gas-phase reaction Ru(C2H4)(CO)4 → Ru(C2H4)(CO)3 + CO; CCSD(T)//PBE0-D3(BJ); bond-breaking enthalpy at 298 K 138.2 kJ mol⁻¹
gas-phase reaction La(OMe)3 → La(OMe)2 + OMe; ωB97M-V//PBE0-D3(BJ) (remark: not checked against measurements); bond-breaking enthalpy at 298 K 449.2 kJ mol⁻¹; ΔG_rxn at 298 K and 1 bar 407 kJ mol⁻¹; ΔG_rxn at 500 K and 1 bar 374 kJ mol⁻¹; ΔG_rxn at 700 K and 1 bar 342 kJ mol⁻¹
gas-phase reaction Hf(NMe2)3(NEt2) → Hf(NMe2)3 + NEt2; r2SCAN-D4//PBE0-D3(BJ) (remark: not checked against measurements); bond-breaking enthalpy at 298 K 361.4 kJ mol⁻¹
gas-phase reaction AlH2(SiH3) → AlH(SiH3) + H; r2SCAN-D4//PBE0-D3(BJ) (remark: not checked against measurements); bond-breaking enthalpy at 298 K 328.7 kJ mol⁻¹
gas-phase reaction Sr(dmamp)2 → Sr(dmamp) + dmamp, dmamp: 1-dimethylamino-2-methyl-2-propoxo; PBE0-D3(BJ) (remark: not checked against measurements); bond-breaking enthalpy at 298 K 399.7 kJ mol⁻¹; ΔrS(298 K, 1 bar) 213 J/(mol K)
gas-phase reaction Bi(OtBu)3 → Bi(OtBu)2 + OtBu; ωB97M-V//PBE0-D3(BJ) (remark: not checked against measurements); bond-breaking enthalpy at 298 K 273.0 kJ mol⁻¹; ΔG_rxn at 298 K and 1 bar 213 kJ mol⁻¹; ΔG_rxn at 500 K and 1 bar 169 kJ mol⁻¹; ΔG_rxn at 700 K and 1 bar 126 kJ mol⁻¹
gas-phase reaction SeH(NHtBu) → SeH + NHtBu; CCSD(T)//PBE0-D3(BJ) (remark: not checked against measurements); bond-breaking enthalpy at 298 K 222.5 kJ mol⁻¹
gas-phase reaction HfBr(NMe2)3 → Hf(NMe2)3 + Br; PBE0-D3(BJ) (remark: not checked against measurements); bond-breaking enthalpy at 298 K 474.3 kJ mol⁻¹; ΔrS(298 K, 1 bar) 140 J/(mol K)
gas-phase reaction BiH2(nPr) → BiH2 + nPr; PBE0-D3(BJ) (remark: not checked against measurements); bond-breaking enthalpy at 298 K 189.4 kJ mol⁻¹; ΔrS(298 K, 1 bar) 175 J/(mol K)
the gas-phase reaction GaMe2(nPr) → GaMe2 + nPr; ωB97M-V//PBE0-D3(BJ) in PySCF (remark: not checked against measurements); bond-breaking enthalpy at 298 K 301.6 kJ mol⁻¹
gas-phase reaction Se(OiPr)2 → Se(OiPr) + OiPr; CCSD(T)//PBE0-D3(BJ) (remark: not checked against measurements); bond-breaking enthalpy at 298 K 252.6 kJ mol⁻¹
gas-phase reaction TeMe(CF3) → TeMe + CF3; CCSD(T)//PBE0-D3(BJ) (remark: spin-orbit coupling is treated only roughly); bond-breaking enthalpy at 298 K 219.8 kJ mol⁻¹